Simulation summary

At the r2SCAN level, IrNiTi (space group P6_3/mmc) shows a quadrupole coupling size (Ni) of 11.7 MHz and a highest NQR line (Ni) of 5.85 MHz. At the r2SCAN+rVV10 level, Gd3Au3Sb4 (space group I-43d) shows an elastic constant (C11) of 146 GPa, an elastic constant (C12) of 60.7 GPa and an elastic constant (C44) of 47.1 GPa. According to r2SCAN+U, MoY2O5 (space group Pnma) has a gap slope with pressure of 2.2 meV/GPa, a calculated gap slope with log volume of -0.43 eV, a calculated least direct gap slope with log volume of -0.36 eV, a log moment slope with log volume of 0.16 and a hydrostatic bulk modulus of 197 GPa. At the r2SCAN level, Rh2LaSi2N (space group I4/mmm) shows a shear modulus of 80.7 GPa, a Young's modulus of 210 GPa, a Poisson ratio of 0.30, a density of 7.24 g/cm³, a hydrostatic bulk modulus of 177 GPa and a universal anisotropy index of 0.37. At the r2SCAN+rVV10 level, Ca2AsI (space group R-3m) shows an elastic constant (C11) of 74.6 GPa, an elastic constant (C12) of 20.4 GPa, an elastic constant (C13) of 19.4 GPa, an elastic constant (C33) of 55.7 GPa, an elastic constant (C44) of 20.9 GPa and an elastic constant (C14) of 3.2 GPa. At the r2SCAN level, Rb2PtCl4 (space group P4/mmm) shows a r2SCAN gap without the coupling of 2.26 eV. According to r2SCAN, In5IrSc (space group P4/mmm) has a unscreened plasma energy of free electrons of 4.63 eV, a least unscreened plasma energy over polarisations of 3.95 eV, a lowest plasmon of 12.57 eV, a plasmonic quality −ε1/ε2 at 633 nm of 0.04, a sunlight absorbed by an opaque piece of 41 % and a daylight through a 10 nm film of 22 %. At the r2SCAN level, Zn11AuHf (space group C2/m) shows an interband ε2 (0.5 eV) of 81, an interband ε2 (0.75 eV) of 61, an interband ε2 (1 eV) of 44, an interband ε2 (1.25 eV) of 30, an interband ε2 (1.5 eV) of 26 and an interband ε2 (2 eV) of 27. At the r2SCAN level, VFe3As4 (space group Pm) shows a net moment of 0.38 μB per atom. According to r2SCAN, LiLaNiP2 (space group P4/nmm) has an energy of formation of -1.14 eV per atom. According to r2SCAN shifted to the HSE06 gap + SOC, TlYS2O8 (space group P-3m1) has a refractive index at long wavelengths of 1.63, an electronic permittivity of 2.65, a refractive index at 589 nm of 1.64, a birefringence at long wavelengths of 0.020, a birefringence at 589 nm of 0.020 and a Abbe number of 52. According to r2SCAN+rVV10, SnLa4GeTe2 (space group P2/m) has a calculated band gap of 0.00 eV. At the r2SCAN level, ZnAuMg6 (space group I4/mmm) shows an electrons per atom (filled shells, Au 5d) of 9.8, a band centre from the Fermi level (filled shells, Au 5d) of -5.33 eV, an electrons per atom (filled shells, Zn 3d) of 10 and a band centre from the Fermi level (filled shells, Zn 3d) of -7.79 eV. According to r2SCAN, Pt2Ni3 (space group Pm) has a states at the Fermi level per eV per atom of its element (Ni 3d) of 0.74 and a states at the Fermi level per eV per atom of its element (Pt 5d) of 0.42. At the r2SCAN level, RhLi4H6 (space group R-3c) shows an interband ε2 (3 eV) of 0.89 and an interband ε2 (5 eV) of 4.3. According to r2SCAN, GaMg4Ba (space group Pmma) has a unscreened plasma energy of free electrons of 2.94 eV, a least unscreened plasma energy over polarisations of 2.19 eV, a lowest plasmon of 9.92 eV, a plasmonic quality −ε1/ε2 at 633 nm of 0.30, a sunlight absorbed by an opaque piece of 35 % and a daylight through a 10 nm film of 17 %. According to r2SCAN, MgSrBa6 (space group I4/mmm) has a net moment of 0.00 μB per atom. According to r2SCAN, CrYS3 (space group Pnma) has an elastic constant (C44) of 60.9 GPa, an elastic constant (C55) of 54.0 GPa and an elastic constant (C66) of 74.1 GPa. According to r2SCAN, Cu3ZrSc2 (space group P4/mmm) has an electrons per atom (filled shells, Sc 3d) of 1.9, a band centre from the Fermi level (filled shells, Sc 3d) of -1.95 eV, an electrons per atom (filled shells, Zr 4d) of 3.3, a band centre from the Fermi level (filled shells, Zr 4d) of -1.96 eV, an electrons per atom (filled shells, Cu 3d) of 9.7 and a band centre from the Fermi level (filled shells, Cu 3d) of -3.38 eV. At the r2SCAN level, Nb2PtN (space group Cmcm) shows an electrons per atom (filled shells, Nb 4d) of 3.9, a band centre from the Fermi level (filled shells, Nb 4d) of -3.26 eV, an electrons per atom (filled shells, Pt 5d) of 8.8, a band centre from the Fermi level (filled shells, Pt 5d) of -4.16 eV, an electrons per atom (filled shells, N 2p) of 4.0 and a band centre from the Fermi level (filled shells, N 2p) of -6.00 eV. At the r2SCAN+rVV10 level, H6O2ZrF6 (space group C2/c) shows a hydrostatic bulk modulus of 33.3 GPa. According to r2SCAN, antimony-121 Mössbauer spectra of SnPd5Sb (space group P4/mmm) has an isomer shift against InSb (Sb) of 1.85 mm/s, a quadrupole coupling (Sb) of 1.56 mm/s, a field gradient Vzz (Sb) of -3.56 ×10²¹ V/m² and a field gradient's asymmetry (Sb) of 0.00. According to r2SCAN, NiCo7Si16 (space group Fm-3m) has an interband ε2 (0.5 eV) of 38, an interband ε2 (0.75 eV) of 22, an interband ε2 (1 eV) of 7.1, an interband ε2 (1.25 eV) of 3.7, an interband ε2 (1.5 eV) of 2.7 and an interband ε2 (2 eV) of 4.0. According to r2SCAN, Bi3Sc10Sb3 (space group P-62m) has a net spin moment (with spin-orbit coupling) of 2.96 μB per formula unit. According to r2SCAN, Sr3LaMg8 (space group R3m) has a wavelength (dip in reflectance) of 450 nm and a reflectance (dip in reflectance) of 48 %. At the r2SCAN+rVV10 level, In4Ba5Po4S7 (space group Imm2) shows a mean Bader basin volume (Ba) of 27.9 Å³, a mean Bader basin volume (In) of 21.9 Å³, a mean Bader basin volume (Po) of 46.6 Å³ and a mean Bader basin volume (S) of 33.3 Å³. According to r2SCAN+U, CoRb4Si2O7 (space group P-1) has a volume of 18.7 Å³ per atom. According to r2SCAN, Co3Mn (space group I4/mmm) has a reflectance (450 nm) of 57 %, a reflectance (550 nm) of 58 %, a reflectance (633 nm) of 62 % and a reflectance (650 nm) of 63 %. At the r2SCAN level, AlNiMg2La (space group P4/mmm) shows a nearest neighbours (Ni–Al) of 2.32 Å, a nearest neighbours (Mg–Ni) of 2.41 Å and a nearest neighbours (La–Mg) of 3.34 Å. According to r2SCAN, AuIrNi2 (space group P4/mmm) has a nearest neighbours (Ni–Ir) of 2.56 Å and a nearest neighbours (Au–Au) of 2.71 Å. According to r2SCAN, SnGa3Ag (space group P2_1/m) has a calculated band gap of 0.00 eV. According to r2SCAN+U, CrMgAgF6 (space group P-31c) has a volume of 13.5 Å³ per atom.